First-principles data

| compound | case | functional | remark | mean length of the stretching bonds [Å] |
|---|---|---|---|---|
| OH-terminated α-cristobalite SiO₂(101) with 4.9 single Si-OH groups per nm² | band of the Si-O stretch of O bonded to Ru and Si (one mode per cell) at the reacting site after the step O-Ru(C5H5)* + H2O → O-Ru(OH)* + CpH (earlier: RuCp2 binds at O-H and loses Cp as CpH), 1.6 nm² cell | DFT (PBEsol) | the product may have lower forms | 1.618 |